First-principles data

Within LDA, Rh$_3$CoGa$_2$ [P2/m] is found to have a density of states within about 0.2 eV of the Fermi level of 1.139 states/eV per atom, a spin polarisation near the Fermi level of -69.33 % and a largest spin moment on one atom of 1.817 μB.
BaPt$_3$Cu$_2$ [P6/mmm] was studied in HSE12s+SOC, where its density of states within about 0.2 eV of the Fermi level equals 0.230 states/eV per atom.
HgSbAs [P3m1] was studied in HSE, where its density of states within about 0.2 eV of the Fermi level equals 0.234 states/eV per atom, its mean Fermi velocity equals 8.612 10⁵ m/s, its shear modulus (Hill average) equals 9.54 GPa, its Young's modulus (Hill average) equals 22.95 GPa, its elastic constant C11 equals 63.29 GPa and its elastic constant C12 equals 10.17 GPa.
Within BEEF-vdW, SrAuSb [P$\bar{6}$m2] (-0.8% strain applied along the [11$\bar{2}$0] axis) is found to have a density of states within about 0.2 eV of the Fermi level of 0.116 states/eV per atom, an energy relative to the unstrained cell of 0.504 meV/atom and a uniaxial stress, positive in tension of -0.651 GPa.
Ti2RuMoC4 [P2/m, #10] was studied in HSE, where its density of states within about 0.2 eV of the Fermi level equals 0.179 states/eV per atom.
InAl2NAs2 [Cm] (at 12 GPa) was studied in r²SCAN, where its density of states within about 0.2 eV of the Fermi level equals 0.053 states/eV per atom.
Within r²SCAN, TlAlNAs [R3m] is found to have a density of states within about 0.2 eV of the Fermi level of 0.234 states/eV per atom, a shear modulus (Hill average) of 15.60 GPa, a Young's modulus (Hill average) of 42.88 GPa, an elastic constant C11 of 108.0 GPa, an elastic constant C12 of 64.58 GPa and an elastic constant C13 of 23.18 GPa.
Within rev-vdW-DF2, Li$_2$PdSb [F$\bar{4}$3m] is found to have a density of states within about 0.2 eV of the Fermi level of 0.330 states/eV per atom and a mean Fermi velocity of 7.754 10⁵ m/s.
Within LDA, FePt2Ni [P4/mmm] is found to have a density of states within about 0.2 eV of the Fermi level of 1.085 states/eV per atom, a mean Fermi velocity of 2.834 10⁵ m/s, a spin polarisation near the Fermi level of -54.71 % and a largest spin moment on one atom of 2.936 μB.
Within GGA-PBEsol, La$_2$AlSi [Amm2] is found to have a density of states within about 0.2 eV of the Fermi level of 0.936 states/eV per atom, a mean Fermi velocity of 2.596 10⁵ m/s, a shear modulus (Hill average) of 22.45 GPa, a Young's modulus (Hill average) of 59.58 GPa, a Poisson's ratio (Hill average) of 0.327 and a longitudinal speed of sound in a polycrystal of 4.077 km/s.
Within r²SCAN, V$_5$Si [R$\bar{3}$m] (in the unit cell of Ti$_5$Si) (remark: doubtful: a control may not isolate what it is meant to, or may not be quite as described) is found to have a density of states within about 0.2 eV of the Fermi level of 1.344 states/eV per atom.
Within r2SCAN+rVV10, C15 NbCr$_2$ (+1.5% (001) biaxial strain, out-of-plane dimension fixed) is found to have a density of states within about 0.2 eV of the Fermi level of 1.002 states/eV per atom, an energy relative to the unstrained cell of 9.783 meV/atom and a mean in-plane stress, positive in tension of 7.381 GPa.
Within optB88-vdW, Ta$_3$CN$_2$ [Amm2] is found to have a density of states within about 0.2 eV of the Fermi level of 0.224 states/eV per atom.
Ir3Co [Pm-3m] was studied in rSCAN (remark: doubtful: a missing or small moment may come from starting with too little spin, or none), where its density of states within about 0.2 eV of the Fermi level equals 1.377 states/eV per atom and its mean Fermi velocity equals 3.934 10⁵ m/s.
Within SCAN, TiIrRhPt [Pmmm] (+1.5% strain applied along the [100] axis) is found to have a density of states within about 0.2 eV of the Fermi level of 0.400 states/eV per atom and a mean Fermi velocity of 5.633 10⁵ m/s.
NiCo2SiGe [P-6m2] was studied in r²SCAN, where its density of states within about 0.2 eV of the Fermi level equals 0.865 states/eV per atom, its Drude plasma energy (mean over directions) equals 4.133 eV, its Drude plasma energy (in the basal plane) equals 4.510 eV, its Drude plasma energy (along c) equals 3.251 eV, its resistivity times mean free path, ρλ (mean over directions) equals 10.97 10⁻¹⁶ Ω m² and its resistivity times mean free path, ρλ (in the basal plane) equals 9.602 10⁻¹⁶ Ω m².
Within LAK, Sc$_2$AlP [Cmcm] is found to have a density of states within about 0.2 eV of the Fermi level of 0.347 states/eV per atom.
CuRh$_2$Pt [I4/mmm] (in the unit cell of IrRh$_2$Pt) was studied in OFR2, where its density of states within about 0.2 eV of the Fermi level equals 1.163 states/eV per atom and its mean Fermi velocity equals 2.580 10⁵ m/s.
Mg$_2$Rh$_3$In [Cmmm] was studied in HSE12s, where its density of states within about 0.2 eV of the Fermi level equals 0.313 states/eV per atom, its shear modulus (Hill average) equals 79.06 GPa, its Young's modulus (Hill average) equals 201.0 GPa, its Poisson's ratio (Hill average) equals 0.271, its longitudinal speed of sound in a polycrystal equals 5.399 km/s and its transverse speed of sound in a polycrystal equals 3.025 km/s.
Ca$_2$Cu$_2$PAs [P$\bar{6}$m2] (+0.8% strain applied along the [1$\bar{1}$00] axis) was studied in GGA-PBEsol, where its density of states within about 0.2 eV of the Fermi level equals 0.157 states/eV per atom, its energy relative to the unstrained cell equals 0.609 meV/atom and its uniaxial stress, positive in tension equals 1.317 GPa.
Within WC, ZrNbSi$_2$As$_2$ [P4mm] (in the unit cell of TiNbSi$_2$As$_2$) is found to have a density of states within about 0.2 eV of the Fermi level of 0.266 states/eV per atom.
Within GGA-PBEsol, ZrW3B4 [Pmm2] is found to have a density of states within about 0.2 eV of the Fermi level of 0.335 states/eV per atom, a shear modulus (Hill average) of 190.0 GPa, a Young's modulus (Hill average) of 469.4 GPa, a Poisson's ratio (Hill average) of 0.235, a longitudinal speed of sound in a polycrystal of 6.475 km/s and a transverse speed of sound in a polycrystal of 3.809 km/s.
CdHfAs$_2$ [R$\bar{3}$m] was studied in BEEF-vdW, where its density of states within about 0.2 eV of the Fermi level equals 0.285 states/eV per atom and its mean Fermi velocity equals 5.239 10⁵ m/s.
Nb$_2$Pd [P4/nmm] was studied in HSEsol, where its density of states within about 0.2 eV of the Fermi level equals 0.634 states/eV per atom.